Computed values

H$_{2}$O$_{2}$(ads) on clean Pd(111), intact molecule, surface coverage 0.95 nm^-2 | r2SCAN+rVV10 (remark: at best metastable, as a reacted form is lower in r2SCAN+rVV10) | shortest bond length between an O atom of the adsorbate and an Pd atom of the surface 2.29 Å | maximum adsorption-induced O–H bond length change 0.019 Å | largest O-O bond length change upon adsorption 0.008 Å